Calculated properties

PdSe2 (Pa-3), W substituting for Pd, 1 in 8
functional: r2SCAN meta-GGA
ΔE_sub: 0.40 eV

Rh3Ti2 (001) surface (I4/mmm), 14.9 Å thick film
functional: r2SCAN+rVV10
work function: 4.32 eV

Ti2GaN (P63/mmc)
functional: HSE06 hybrid DFT
DOS within ~0.4 eV of E_F: 0.304 states/eV per atom

VMo5Ge2 (P-4m2), neutral Ge-on-Mo antisite (next to 2 V), 32-atom cell, from the pure elements
functional: rMS-RPBEl
remark: doubtful: it includes the strain energy of another functional's geometry
defect formation energy: 1.64 eV

In3Ni2 (P-3m1), Ir-on-In substitution (6-fold site), 1/18 substitution
functional: GGA-PBEsol
remark: doubtful
ΔE_sub: 1.54 eV

CoRu4Hf5 (101) surface (P4/mmm), 12.5 Å thick film
functional: r2SCAN+rVV10
surface energy γ: 3.13 J m-2

Cr2MnO8 (P-3), freestanding sheet, 1L
functional: r2SCAN+rVV10
magnetic moment per atom: 0.27 μ_B/atom

Mo2S2SeTe (Pm), sheet, 4 layers
functional: r2SCAN meta-GGA
remark: doubtful
ionization potential (IP): 3.83 eV

ZrHf4S4Se6 (Cm), freestanding sheet, 1L
functional: DFT-LDA
ionization potential (IP): 5.96 eV

Zr5Te4 (I4/m)
functional: r2SCAN+rVV10
DOS within ~0.4 eV of E_F: 0.632 states/eV per atom

AgH3NBr (P21/m), (010) surface, 5.9 Å film
functional: r2SCAN+D3(BJ)-ATM
surface energy γ: 0.20 J m-2

La2Ti2SiO9 (C2/m), Bi substituting for Ti (site 1 of 2), 1 in 4
functional: GGA-PBEsol
remark: doubtful
cell spin magnetic moment: 0.476 Bohr magnetons
maximum spin magnetic moment on a single atom: 0.095 Bohr magnetons

Ni2TeSe3, freestanding sheet
functional: r2SCAN meta-GGA
work function: 4.90 eV

HgZnS2 (Pna21), (010) surface, 15.9 Å film
functional: HSE06 hybrid DFT
calculated direct band gap: 2.142 eV

Au6Ca2Sb (10-10) surface (P-3m1), 5.5 Å thick film
functional: SevenNet-l3i5 (machine-learned potential)
surface energy γ: 0.60 J m-2

Ga8Au4ReMn3 (Fmm2)
functional: PBEsol+DMFT
highest long-lived on-site d-electron moment in the paramagnetic (PM) phase: 2.913 Bohr magnetons
largest equal-time local magnetic moment of any d shell: 3.195 Bohr magnetons

HfTaTi2Se8 (Cm), neutral H interstitial, 36-atom cell
functional: r2SCAN+D3(BJ)
DOS within ~0.4 eV of E_F: 0.395 states/eV per atom

Au2CaBaAs2 (11-20) surface (P-3m1), 6.7 Å thick film
functional: HSE06 hybrid DFT
conduction band minimum below the vacuum level: 3.75 eV

NiFeMn2 (100) surface (I-4m2), 5.2 Å thick film
functional: GGA-PBEsol
remark: doubtful
DOS within ~0.2 eV of E_F: 1.282 states/eV per atom
DOS spin polarization near E_F: 4.88 %
maximum spin magnetic moment on a single atom: 3.144 Bohr magnetons

Al5NiPtBa (Imm2)
functional: SevenNet-0 (machine-learned potential)
V/N: 19.6 Å³ per atom

Cd5Rh2 (Pbam), neutral Ar in an interstitial position, periodic cell with 28 atoms
functional: GGA-PBEsol
DOS within ~0.4 eV of E_F: 0.375 states/eV per atom

MoCrC (P3m1), (11-20) surface, 4.4 Å film
functional: HSE06 hybrid DFT
calculated E_gap: 0.00 eV

ThOsSi3 (I4mm), (100) surface, 8.4 Å film
functional: MS-PBEl
work function: 4.00 eV

Ni4YSb2 (001) surface (P42/mnm), 10.0 Å thick film
functional: r2SCAN meta-GGA
DOS within ~0.2 eV of E_F: 0.900 states/eV per atom

ReMoS4 (Pm)
functional: rVV10
remark: without LO-TO splitting
highest phonon wavenumber at q = 0 (without LO–TO splitting): 422 1/cm

Al4FeMnMo6C4 (Cm)
functional: r2SCAN meta-GGA
density: 6.906 g/cm^3
mean nearest-neighbour distance: 2.222 Å
length of lattice vector a: 26.79 Å
lattice constant b: 2.982 Å
c lattice constant: 5.168 Å
β (conventional cell): 101.1 deg

PdK2S2 (100) surface (Pbam), 13.6 Å thick film
functional: DFT-LDA
remark: doubtful: it includes the strain energy of another functional's geometry
surface energy γ: 0.56 J m-2

Al2GdSi2 (11-20) surface (P-3m1), 8.3 Å thick film
functional: HSE06 hybrid DFT
magnetic moment per atom: 1.57 μ_B/atom

La2Ca4As3O2 (I4/mmm)
functional: DFT-LDA
DOS within ~0.4 eV of E_F: 0.239 states/eV per atom

BaAg2Sn2 (I4/mmm), Ca substituting for Ba, 1 in 5
functional: GGA-PBEsol
DOS within ~0.4 eV of E_F: 0.374 states/eV per atom

NbHf6C7 (R-3m), neutral C monovacancy (site 4 of 4), periodic cell with 42 atoms
functional: r2SCAN+rVV10
DOS within ~0.4 eV of E_F: 0.194 states/eV per atom

WV3 (Fm-3m), neutral vanadium monovacancy (next to 8 V), supercell size: 32 atoms, chemical potential limit: W-rich
functional: HSE06 hybrid DFT
remark: doubtful: it includes the strain energy of another functional's geometry
defect formation energy: 3.16 eV